[HSE06 ΔSCF on r²SCAN geometries] amorphous In-Ga-Zn oxide (In:Ga:Zn = 2:2:1), O atom (of a hydroxyl; neighbours Ga at 1.86 Å (which has 4 O), Ga at 1.92 Å (6 O); H at 0.996 Å; 1.0 Å from the defect) at interstitial H (charge +1; as a hydroxyl; nearest metals Ga at 2.3 Å, Ga at 2.4 Å, Ga at 2.6 Å, Zn at 2.7 Å and In at 2.7 Å) (remark: a learned potential made the glass; without the cell's charged background, about 0.2 eV higher per unit of positive charge): EB(O 1s) − ⟨EB(O 1s, defect-free film)⟩ = 1.74 eV
[DFT-LDA] layered hexagonal AlN (layers constrained to be planar) with 16.7% of all cations replaced by In, exclusively in alternate basal planes, fully relaxed Al40In8N48 supercell (remark: the same calculation in HSE06 missed its lab check): theoretical energy band gap (counting any defect levels) = 2.44 eV
[r²SCAN+rVV10] Ti-doped polar orthorhombic HfO2 (Pca2₁) with Ti on 6.25% of cation sites, (001)-oriented film at -2% biaxial strain, single Hf30Ti2O64 special quasirandom structure: CN_eff(Ti) = 6.4, average first-shell bond length of Ti = 2.021 Å, CN_eff(Hf) = 6.8, average first-shell bond length of Hf = 2.113 Å, CN_eff(O) = 3.4, average first-shell bond length of O = 2.104 Å
[r²SCAN+rVV10] bare Ru(0001), reaction Et* + H* → C2H6 (ligand's removal by adsorbed hydrogen; following C2H6 → Et* + H*), 1.01 nm² cell (remark: not checked against measurements): E_rxn to fully separated products = 0.73 eV, reaction energy with products still adsorbed = 0.36 eV, energy cost of desorbing the gaseous product from the surface = 0.38 eV
[optB88-vdW//rev-vdW-DF2] reaction 2 TaBr5(g) + 13/2 [AlH(CH3)2]2(g) → Ta2Al(s) + 5 Al(CH3)3(g) + 4 Al(CH3)2Br(g) + 3 Al(CH3)Br2(g) + 13/2 H2(g) (remark: this method missed its lab check, putting depositions too far uphill): ΔE_elec of reaction = 0.75 eV, Gibbs reaction energy at 200 °C, all gases at 1 bar each = -6.90 eV, Gibbs reaction energy at 300 °C, all gases at 1 bar each = -8.38 eV, Gibbs reaction energy at 400 °C, all gases at 1 bar each = -9.86 eV
[transition-state theory with Eckart tunneling on PW6B95-D3(BJ)//ωB97X-D3(BJ)] gas-phase reaction SiHCl3 + H2O2 → SiHCl2OOH + HCl (remark: the same calculation in ωB97M-V missed its lab check on rates): log₁₀ of the rate coefficient in cm³ molecule⁻¹ s⁻¹ at 100 °C in the high-pressure limit = -26.0, log₁₀ of the rate coefficient in cm³ molecule⁻¹ s⁻¹ at 200 °C in the high-pressure limit = -23.5, log₁₀ of the rate coefficient in cm³ molecule⁻¹ s⁻¹ at 300 °C in the high-pressure limit = -21.8, log₁₀ of the rate coefficient in cm³ molecule⁻¹ s⁻¹ at 400 °C in the high-pressure limit = -20.6
[transition-state theory on optB88-vdW//r²SCAN+rVV10] amorphous Si3N4, surface groups: 4.3 NH2/nm² + 4.3 NH/nm², reaction C4H11N* → C4H8 + H2N* + H* at a full inhibitor layer of butylamine (bound by BuNH2 → C4H11N*; 1.7 per nm²), simulation cell cross-section 1.16 nm² (remark: r2SCAN+rVV10 missed its lab check on layers' densities and losses; its edge-sharing tetrahedra may be unusually reactive; one patch of a glass that a learned potential made; other bonds change too; the initial surface has a lower form; the slab has a lower form): forward activation energy from the Arrhenius equation at 250 °C = 1.11 eV, log10 k_fwd (k_fwd in s⁻¹) at 250 °C = 2.1
[DFT (r2SCAN)] amorphous Ga-Zn-O with Ga:Zn = 1:2, O atom (bonded to 1 Ga and 2 Zn; to 2 Ga and 2 Zn without the defect; 2.70 Å from the defect) at an O vacancy holding two H (charge 0; as two H on metals; the missing O was bonded to 2 Ga and 1 Zn; nearest metals Ga at 1.8 Å, Zn at 2.0 Å, Zn at 2.5 Å, Zn at 2.6 Å and Zn at 3.5 Å) (remark: not checked against measurements; a learned potential made the glass; includes a lasting rearrangement of the glass; with the core hole its sign may differ): ΔEB(O 1s, initial state) with respect to the pristine-film O average = -0.56 eV, initial-state ΔBE(O 1s) vs. the same atom without the defect = -0.57 eV
[r²SCAN+rVV10] TiF4 on partially silylated alpha-cristobalite SiO2(101) with 2.4 OSiMe3 and 2.4 OH per nm², adsorbed as the whole molecule, 0.61 per square nanometre (remark: distant slab atoms move, so it may depend on the cell's size; one of several forms of this termination): substrate deformation energy E_def,sub = 0.22 eV, deformation energy of the adsorbate = 0.37 eV, interaction energy between the deformed adsorbate and the deformed surface = -1.45 eV, nonlocal vdW term of the adsorption energy = -0.35 eV, ZPE change on adsorption = 0.03 eV, highest harmonic wavenumber of the adsorbate = 760 cm^-1
[r²SCAN+rVV10] initially bare Ag(111), after adsorbing 4.6 I per nm², reaction HI(g) → I(surface) + 1/2 H2(g), 0.86 nm² cell (remark: this method missed its lab check): coverage-averaged reaction energy, 0 → this coverage = -1.83 eV
[r²SCAN-D4/SMD//B3LYP-D4 with no outer waters and a literature proton hydration energy] aqueous half-reaction [Cr(OH)(H2O)5]²⁺ + e⁻ ⇌ [Cr(OH)(H2O)4]⁺ + H2O (remark: the same calculation in ωB97M-V/SMD missed its lab check; the method's mean absolute error on like measurements is 0.26 V): standard electrode potential vs SHE = -0.68 V
[HSE06 on r²SCAN+rVV10 geometries] freestanding Hf0.5Zr0.5O2 membrane with (010) faces and 6 cation layers, derived from the polar oIII polymorph (Pca2_1), P ∥ c, alt. Hf/Zr planes, O swapped for NH on both sides, 1 per side per 27 Å² (remark: not checked against measurements; sensitive to the arrangement of H; the k-mesh can miss a band edge): E_vac − E_VBM at the surface with the higher E_vac = 6.29 eV, ionization energy (IE) on the side with the lower vacuum energy = 6.26 eV, EA (higher-vacuum-level surface) = 2.36 eV, electron affinity (E_vac − EC), lower-E_vac surface = 2.32 eV, theoretical energy band gap (counting any surface states) = 3.94 eV
[scalar-relativistic MP2] isolated neutral Na–Pt atom pair, lowest-energy state found, zero impact parameter, as a function of c.m. collision energy (remark: not checked against measurements): apsis of the collision at 1000 eV = 0.539 Å
[DFT (r2SCAN)] amorphous In-Ga-Zn oxide (In:Ga:Zn = 5:1:3), Zn atom (bonded to 4 O; 3.96 Å from the defect) at interstitial H (charge -1; as H on metal; nearest metals Zn at 1.7 Å, Ga at 1.7 Å, Zn at 2.8 Å, Zn at 2.9 Å and Ga at 3.1 Å) (remark: not checked against measurements; a learned potential made the glass; usually not the lowest form at this charge; includes a lasting rearrangement of the glass; without the cell's charged background, about 0.2 eV higher per unit of positive charge; with the core hole its sign may differ): ΔEB(Zn 1s, initial state) with respect to the pristine-film Zn average = -0.14 eV, initial-state ΔBE(Zn 1s) vs. the same atom without the defect = -0.42 eV
[LC-ωPBE-D3(BJ)/SMD//B3LYP-D4] Ge-Ge bond cleavage by F⁻ in the germanium cluster model GeHF2-GeH3 in water, extra explicit waters: 3, etchant: 1 M, mechanism: associative (remark: this method missed its lab check; B3LYP-D4 and ωB97M-V disagree, so the saddle may be misplaced; ωB97M-V's barriers for Ge and SiGe are far above those from measured etch rates): Gibbs energy of activation at 25 °C taken as the largest increase from the reactants or any preceding minimum = 147.8 kJ mol⁻¹, log₁₀(k_TST/s⁻¹) per bond (25 °C, [etchant] = 1 M) = -13.1
[PBEsol (partly with r²SCAN force constants) + T-matrix and Boltzmann transport] 4H-silicon carbide, Ga incorporated on the C sublattice (GaC), 4H, C(h) site, charge state +2, 3 unpaired electrons, free-carrier scattering neglected, defect concentration 1×10²⁰ cm⁻³ (remark: the same calculation in r2SCAN missed its lab check on dopants that give free carriers; leaves out scattering by the defect's spin or reorientation; from a small supercell, whose images affect the defect strongly): average defect scattering rate of 2 THz phonons from mass contrast alone = 0.40 ns⁻¹, average defect scattering rate of 3 THz phonons from mass contrast alone = 2.6 ns⁻¹, average defect scattering rate of 4 THz phonons from mass contrast alone = 12 ns⁻¹, average defect scattering rate of 6 THz phonons from mass contrast alone = 190 ns⁻¹, average defect scattering rate of 8 THz phonons from mass contrast alone = 90 ns⁻¹, average defect scattering rate of 12 THz phonons from mass contrast alone = 63 ns⁻¹
[r²SCAN+rVV10] 3-hexyne adsorbed on bare Mo(110), adsorbed as the whole molecule, 0.89 per square nanometre: substrate deformation energy E_def,sub = 0.12 eV, deformation energy of the adsorbate = 3.26 eV, interaction energy between the deformed adsorbate and the deformed surface = -7.90 eV, nonlocal vdW term of the adsorption energy = -0.64 eV
[DFT (r2SCAN)] amorphous oxide with a metal composition of In:Ga:Zn = 1:1:4, Zn atom (bonded to 4 O; 3.66 Å from the defect) at interstitial H (charge -1; as a hydroxyl; nearest metals Zn at 2.2 Å, Zn at 2.7 Å, In at 2.7 Å, Zn at 2.7 Å and Zn at 2.8 Å) (remark: not checked against measurements; a learned potential made the glass; it may ionize in a larger cell; metals trap two of the electrons, and in HSE06 such forms are almost never as stable as charge +1; without the cell's charged background, about 0.2 eV higher per unit of positive charge; with the core hole its sign may differ): ΔEB(Zn 1s, initial state) with respect to the pristine-film Zn average = -0.30 eV, initial-state ΔBE(Zn 1s) vs. the same atom without the defect = -0.20 eV
[DFT (r2SCAN)] amorphous InGaZnO4, O atom (bonded to 2 In and 1 Ga; 3.53 Å from the defect) at an O vacancy (charge 0; the missing O was bonded to 2 In and 1 Zn; nearest metals In at 1.7 Å, In at 2.0 Å, Zn at 2.6 Å, Ga at 3.4 Å and Ga at 3.7 Å) (remark: such values missed their lab check; a learned potential made the glass): C_Q(¹⁷O) = 5.51 MHz, electric field gradient asymmetry parameter = 0.77
[LC-ωPBE-D3(BJ)/SMD//B3LYP-D4] Ge–Si bond cleavage in Ge(OH)3-SiH3 (a cluster model of SiGe) by HF2⁻ in aqueous solution, extra explicit waters: 3, etchant: 1 M, mechanism: associative (remark: this method missed its lab check; the change with temperature is unreliable; ωB97M-V's barriers for Ge and SiGe are far above those from measured etch rates): log₁₀(k_TST/s⁻¹) per bond (80 °C, [etchant] = 1 M) = -13.8
[PBEsol (partly with r²SCAN force constants) + T-matrix and Boltzmann transport] cubic diamond (carbon), Cu interstitial defect (Cu_i), 1×10²⁰ cm⁻³ of defects in the +1 charge state, neglecting phonon-carrier scattering (remark: the same calculation in r2SCAN missed its lab check on dopants that give free carriers; may not be converged in the phonon mesh; from a small supercell, whose images affect the defect strongly; rough, as a distortion around the defect is nearly unstable): phonon heat conductivity at a temperature of 200 K = 268 W/m·K, phonon heat conductivity at a temperature of 400 K = 300 W/m·K, phonon heat conductivity at a temperature of 600 K = 297 W/m·K
[scalar-relativistic Hartree-Fock] an isolated pair of neutral He and Ne atoms, lowest electronic state found, relative to the separate atoms (remark: the same calculation in r2SCAN missed its lab check on noble gases' repulsion below 80 eV): interatomic potential at 0.25 Å = 328.4 eV, interatomic potential at 0.3 Å = 217.3 eV, interatomic potential at 0.35 Å = 150.2 eV, interatomic potential at 0.4 Å = 108.4 eV, interatomic potential at 0.45 Å = 81.62 eV, interatomic potential at 0.5 Å = 64.18 eV
[ωB97X-D3(BJ)] gaseous GaMe2(vinyl), name: dimethyl(vinyl)gallium: charge on the Ga atom from Hirshfeld population analysis (HPA) = 0.51 e, Hirshfeld group charge of each methyl ligand = -0.17 e, Hirshfeld charge of the vinyl ligand = -0.17 e
[r²SCAN + T-matrix and Boltzmann transport] zinc-blende indium phosphide (F-43m), Fe incorporated on the In sublattice (FeIn), q = -1, 2S = 4, no scattering by free electrons or holes (remark: this method missed its lab check on dopants that give free carriers; the defect's scattering is probably a little low; leaves out scattering by the defect's spin or reorientation): lattice thermal conductivity (LTC) with 1 × 10^17 defects/cm^3 at room temperature = 64.1 W/m·K, lattice thermal conductivity κL (300 K, 1e18 defects/cm³) = 63.4 W/m·K, 300 K lattice thermal conductivity at a defect density of 1E19 cm-3 = 57.5 W/m·K, κL at room temperature with 1 × 10²⁰ defects/cm³ = 35.6 W/m·K, κph (T = 300 K, n_def = 1 × 10²¹ cm⁻³) = 14.8 W/m·K
[r²SCAN-D4//ωB97X-D3(BJ)] gas-phase dissociative electron attachment e⁻ + Mo(O)Me → MoO⁻ + CH3 (remark: not checked against measurements; a ground state's spin is unsure): thermochemical threshold Eth(0 K) = 1.81 eV
[DFT (PBEsol)] amorphous RhAl, melt-quenched (remark: a learned potential made the glass): typical Al–Al nearest-neighbor distance = 2.69 Å, characteristic distance from Al to its nearest Rh neighbour = 2.44 Å, typical Rh–Rh nearest-neighbor distance = 2.77 Å
[r²SCAN-D4//ωB97X-D3(BJ)] gas-phase EI fragmentation BaI2 + e⁻ → [BaI]⁺ + I + 2e⁻ (remark: not checked against measurements): thermochemical threshold Eth(0 K) = 8.80 eV
[r²SCAN+rVV10] C2H2 adsorbed on the hydroxylated monoclinic HfO2 (-111) surface (2.3 terminal OH/nm² and 2.3 bridging OH/nm²), adsorbed as the whole molecule, 0.76 per square nanometre (remark: a bond of the surface opens): closest bonding distance of adsorbate C to surface Hf = 2.27 Å, closest bonding distance of adsorbate C to surface O = 1.41 Å, largest change in d(C–C) from the free to the adsorbed molecule = 0.129 Å, largest Δr(C–H) upon adsorption = 0.028 Å
[LDA on r²SCAN+rVV10 geometries] freestanding ZrO2 membrane with (011) faces and 8 cation layers, derived from the polar oIII polymorph (Pca2_1), polar axis ∥ c, biaxial strain ε = -1.5%, 1 × (OH⁻ on the +P face, H⁺ on the −P face) added per 37 Å² surface cell (remark: not checked against measurements; rough, as the bare film leaves this phase): reaction energy relative to the bare film per pair of charges added to the surfaces, with uptake of H2O (negative if favorable) = -0.980 eV
[ωB97M-V//ωB97X-D3(BJ)] removal of one fluorine atom from an isolated TaH2F molecule to leave TaH2 (remark: not checked against measurements; a ground state's spin is unsure): bond dissociation energy at 0 K = 6.90 eV
[ωB97M-V//PBE0-D3(BJ) in PySCF] the gas-phase reaction Ru(CO)4(N2) → Ru(CO)3(N2) + CO (remark: this method missed its lab check): DH_298 (bond dissociation enthalpy) = 112.9 kJ mol⁻¹
[LAK] Mg2Au (Pnma), structure optimized with r2SCAN, axes chosen so that c > a > b: Sharvin conductance per unit area through the (111) plane = 0.710 ×10¹⁵ S/m²